According to ωB97M-V//ωB97X-D3(BJ), gaseous FeI2(CO)⁺ (rearranged, cation of: carbonyldiiodoiron) (remark: spin-contaminated) has a ground-state spin multiplicity of 4.

According to ωB97M-V//ωB97X-D3(BJ), gaseous Mg(SH)⁻ (anion of: (sulfanyl)magnesium) has a ground-state spin multiplicity of 1.

At the ωB97M-V//ωB97X-D3(BJ) level, gaseous HfH2F⁻ (anion of: fluorodihydridohafnium) shows a ground-state spin multiplicity of 1.

According to ωB97M-V//ωB97X-D3(BJ), gaseous LuF (name: lutetium monofluoride) has a ground-state spin multiplicity of 1.

At the ωB97M-V//ωB97X-D3(BJ) level, gaseous Ir(C4H6)⁺ (cation of: (butadiene)iridium) shows a ground-state spin multiplicity of 1.

At the ωB97M-V//ωB97X-D3(BJ) level, gaseous Ta(NMe2)4⁺ (cation of: tetrakis(dimethylamido)tantalum) shows a ground-state spin multiplicity of 1.

According to ωB97M-V//ωB97X-D3(BJ), gaseous MnO2 (name: manganese dioxide) has a ground-state spin multiplicity of 4.

At the ωB97M-V//ωB97X-D3(BJ) level, gaseous SbO (name: antimony monoxide) shows a ground-state spin multiplicity of 2.

According to ωB97M-V//ωB97X-D3(BJ), gaseous Nb(NEt2) (name: (diethylamido)niobium) has a ground-state spin multiplicity of 5.

According to ωB97M-V//ωB97X-D3(BJ), gaseous Mo(CO)5(N2)⁻ (in loosely held pieces, anion of: pentacarbonyl(dinitrogen)molybdenum) has a ground-state spin multiplicity of 2.

At the ωB97M-V//PBE0-D3(BJ) level, gaseous Ru(PF3)3 (remark: a ground state's spin is unsure) shows a ground-state spin multiplicity of 1.

According to ωB97M-V//ωB97X-D3(BJ), gaseous ZrH2F⁺ (cation of: fluorodihydridozirconium) has a ground-state spin multiplicity of 1.

According to ωB97M-V//ωB97X-D3(BJ), gaseous Al(vinyl) (name: vinylaluminium) has a ground-state spin multiplicity of 1.

According to ωB97M-V//ωB97X-D3(BJ), gaseous GaH(NH3) (name: amminehydridogallium) has a ground-state spin multiplicity of 1.

At the ωB97M-V//ωB97X-D3(BJ) level, gaseous Mo(PMe3)⁺ (cation of: (trimethylphosphine)molybdenum) shows a ground-state spin multiplicity of 6.

At the ωB97M-V//ωB97X-D3(BJ) level, gaseous PbOCl⁺ (rearranged, cation of: chlorooxolead) shows a ground-state spin multiplicity of 1.

According to ωB97M-V//ωB97X-D3(BJ), gaseous Co(OMe)⁻ (anion of: methoxocobalt) has a ground-state spin multiplicity of 4.

According to ωB97M-V//ωB97X-D3(BJ), gaseous TaCl2I⁻ (anion of: dichloroiodotantalum) has a ground-state spin multiplicity of 4.

According to ωB97M-V//ωB97X-D3(BJ), gaseous WOI2 (name: diiodooxotungsten) has a ground-state spin multiplicity of 3.

At the ωB97M-V//ωB97X-D3(BJ) level, gaseous AlMePh⁻ (anion of: methyl(phenyl)aluminium) shows a ground-state spin multiplicity of 1.

At the ωB97M-V//PBE0-D3(BJ) level, gaseous VCl3(OiPr) shows a ground-state spin multiplicity of 2.

At the ωB97M-V//ωB97X-D3(BJ) level, gaseous RuCl2Br⁺ (cation of: bromodichlororuthenium) (remark: a ground state's spin is unsure) shows a ground-state spin multiplicity of 3.

According to ωB97M-V//ωB97X-D3(BJ), gaseous OsO3F⁺ (cation of: fluorotrioxoosmium) has a ground-state spin multiplicity of 1.

According to ωB97M-V//ωB97X-D3(BJ), gaseous Si(NH3)⁺ (cation of: amminesilicon) has a ground-state spin multiplicity of 2.